Simulation summary

## amorphous SiO2 with 4.1 OH/nm², band of the O-H stretch of hydrogen-bonded OH bonded to Si (one mode per cell) at the reacting site after the step O-H* + O-SiH3* → (O)2SiH2* + H2 (earlier: SiH3(NiPr2) binds at O-H and loses NiPr2 as HNiPr2), cell area 1.5 nm²
r2SCAN+rVV10 results
remark: such values missed their lab check in r2SCAN+rVV10; one small patch, and a learned potential made the glass; the product may have lower forms
harmonic wavenumber: 3716 cm-1
harmonic wavenumber with D in place of H: 2706 cm-1

## β-Si3N4(0001) with 6.0 NH2/nm² and 6.0 NH/nm², gain peak (mostly the N-H stretch of hydrogen-bonded NH2 bonded to two Si; the higher in wavenumber of 2 such) in the infrared difference spectrum (after less before, reacting groups only, field normal to the surface, 20 cm-1 line width) of the step N-MoF5* + N2H4 → N-MoF4(NHNH2)* + HF (earlier: MoF6 binds at N-H and loses F as HF; one surface proton had also moved), cell area 1.5 nm²
r2SCAN+rVV10 results
remark: such values missed their lab check in r2SCAN+rVV10; the product may have lower forms
harmonic wavenumber: 3129 cm-1

## silicon (001) (clean, 2x1 reconstruction), band of the Si-O stretch of OH bonded to Si (mixed with the motion of the slab's own bonds; bend of OH bonded to Si; the higher in wavenumber of 2 such; one mode per cell) at the reacting site after the step H2O(g) → OH* + H* (at the two atoms of one dimer (bare Si and bare Si)), cell area 2.4 nm²
GGA-PBEsol results
remark: the product may have lower forms
harmonic wavenumber: 860 cm-1

## monoclinic HfO2 in No. 14, (H_{i} + H_{i}) complex, charge 0, C1 symmetry, local vibrational mode: the highest of 4, mainly a stretch of H-H
PBEsol at r2SCAN's lattice results
harmonic wavenumber: 3983 cm-1